Calculated properties

Q: What does HSE06-D3//r²SCAN+rVV10 give for Ta(NMe2)5 adsorbed on bare β-Si3N4(0001) (coverage 0.67 per nm², reacted: split into TaC8H23N4 (on N and Si), H (on N) and C2H6N (on Si), 1 Ta-N and 1 C-H bonds opened) (remark: not checked against measurements; the surface is metastable, as it has a lower form; other products may be lower)?
A: The reactive adsorption energy from the gas (negative if exothermic) is -6.14 eV.

Q: What does r²SCAN+rVV10 give for (benzene)(1,3-cyclohexadiene)ruthenium adsorbed on bare W(110) (molecular adsorption, coverage 0.88 nm⁻²) (remark: this method missed its lab check; partly dissociated, with a bond stretched by over 18%)?
A: The adsorption energy (negative if bound) is -5.85 eV.

Q: What does harmonic transition-state theory on rev-vdW-DF2 give for H2O2(ad) → OOH(ad) + H(ad) on Cp/Rh(111) (Cp precoverage 1.9 × 10¹⁴ cm⁻²) (A = 1.57 nm²) (remark: this method missed its lab check on clean surfaces' barriers; any barrier to entering the layer is left out; may be too fast, as any rise to the separated fragments isn't counted; a reactant or product has no intact minimum; further bonds break past the saddle)?
A: The log10 of the reaction probability per collision from the gas (300 °C, if the layer doesn't block it) is -0.3.

Task: estimate the rev-vdW-DF2 result for SiH2I2 adsorbed on Si-terminated MnP-type RhSi(011) (axes b < a < c) precovered with 10.1 F per nm² (A = 1.58 nm²) (remark: this method missed its lab check on clean surfaces; the surface itself rearranges; the layer rearranges into a lower form than its reference; the layer has a lower arrangement that the search missed; may include a further rebuilding of the surface).
Answer: adsorption energy (negative if bound) -1.37 eV

Q: What does PBEsol on HSE06 geometries give for a Tc atom occupying a Ga lattice site in β-Ga$_{2}$O$_{3}$ (No. 12) (charge +2, spin 1, on the Ga site with 6 O at a mean 2.00 Å, about C1 symmetry, nucleus: Ga with 6 O at 1.91 to 2.18 Å, 3.17 Å from the atom with the most spin) (remark: the isotropic part lacks core polarization)?
A: The isotropic ⁶⁹Ga hyperfine coupling a is 48.1 MHz and the axial ⁶⁹Ga hyperfine coupling b (A∥ = a + 2b) is 1.68 MHz.

Q: What does DLPNO-CCSD(T)/CBS//B3LYP-D4 plus ωB97M-V/SMD solvation give for the aqueous reaction of HF with the Si model cluster SiH3-SiH3 that cleaves its Si–Si bond (1 M etchant, 4 more waters treated explicitly, associative channel) (remark: this method missed its lab check; a structure keeps a stray imaginary mode)?
A: The Gibbs energy barrier at 25 °C (largest rise from the reactants or any minimum reached first) is 109.3 kJ/mol and the log10 of the Eyring rate per bond in s⁻¹ (25 °C, 1 mol/L of etchant) is -6.4.

Q: What does HISS give for the complex formed by a substitutional aluminum impurity at the hafnium site and a substitutional aluminum impurity at the hafnium site (AlHf–AlHf) in monoclinic HfO2 (M_tot = 1 μ_B at q = +1, M_tot = 0 μ_B at q = 0) (remark: the same atoms are lower as another defect; such values missed their lab check)?
A: The relaxation energy (charge +1, from the geometry of charge 0) is 1.54 eV, the Huang Rhys factor (charge +1, from the geometry of charge 0) is 46, the effective phonon energy (charge +1, along the +1/0 configuration coordinate) is 30 meV, the relaxation energy (charge 0, from the geometry of charge +1) is 1.64 eV, the Huang Rhys factor (charge 0, from the geometry of charge +1) is 50 and the effective phonon energy (charge 0, along the +1/0 configuration coordinate) is 29 meV.

Q: What does r²SCAN on r²SCAN+rVV10 geometries give for a C atom (in CH2; bonded to 2 H, and to 2 Ge of the surface) of reacted CH2 (inserted into a surface Ge-Ge bond) on adsorbate-free Ge(100) with buckled Ge-Ge dimers in a p(2×2) arrangement (at a coverage of 0.78/nm²) (remark: other products may be lower)?
A: The Bader charge of C (ground state) is -0.77 e, the Bader charge of C (with the core hole, counting its charge) is -1.30 e and the adsorbate's gain of Bader electrons with the core hole (which overstates the charge transfer) is 0.78.

Task: estimate the rev-vdW-DF2//r²SCAN+rVV10 result for the etch step (*Si)2(*SiH)Si• + NF3(g) → (*Si)2(*SiH)SiF + NF2(g) (the dangling bond taking F from NF3) on Si(100)-(2×1), with one H on each dimer atom (1.18 nm² cell) (remark: not checked against measurements).
Answer: adsorption energy before reaction (negative if bound) -0.14 eV, reaction energy (from the separated reactants to the separated products) -3.02 eV, reaction energy (from the separated reactants to the adsorbed products, before desorption) -3.16 eV and desorption energy of the gaseous product 0.13 eV

Q: What does harmonic transition-state theory on r²SCAN+rVV10//rev-vdW-DF2 give for Br loss from adsorbed ScBr3 to give ScBr2* and Br* on the Al/Sc termination of Al3Sc(111) after preadsorption of 3.4 CH3CH(CH2)CH3/nm² (A = 1.16 nm²) (remark: the same calculation in rev-vdW-DF2 missed its lab check on clean surfaces' barriers; the barrier may be too high, as the path starts above the reactants' lowest state; the saddle has no imaginary mode on a rigid slab; the layer rearranges into a higher form than its reference, and a lower one may exist; any barrier to entering the layer is left out; may be too fast, as any rise to the separated fragments isn't counted)?
A: The log10 of the reaction probability per collision from the gas (300 °C, if the layer doesn't block it) is 0.0.

Task: estimate the rev-vdW-DF2//r²SCAN+rVV10 result for a neutral Sn atom on Ga's site in bare A face of GaAs(111) reconstructed with 2×2 periodicity (surface supercell of 1.66 nm²) (remark: r2SCAN+rVV10 missed its lab check).
Answer: segregation energy from the fifth atomic layer to the top atomic layer (negative if favourable) -0.68 eV and segregation energy from the fifth atomic layer to the third atomic layer (negative if favourable) -0.09 eV

Q: What does r2SCAN give for TaC (#225) (tensile axis ∥ [111], all other σ_ij = 0)?
A: The lowest phonon frequency (over a small supercell's wavevectors without the translations, negative if imaginary, at 10% tensile strain) is 1.16 THz.